Simulation summary

DFT-PBE run on Ta3Hf4TiSi8 in #25 finished: mean distance from Hf to its 12 nearest neighbours = 2.932 Å
DFT-PBEsol run on Hf3TiAuZn in #8 finished: mean distance from Hf to its 12 nearest neighbours = 3.028 Å, mean distance from Ti to its 12 nearest neighbours = 2.953 Å
DFT-PBE run on Ta3Hf3Ti2Si8 in #25 finished: mean distance from Hf to its 12 nearest neighbours = 2.922 Å
DFT-PBE run on HfTi in C2/m finished: mean distance from Hf to its 12 nearest neighbours = 3.052 Å, mean distance from Ti to its 12 nearest neighbours = 3.040 Å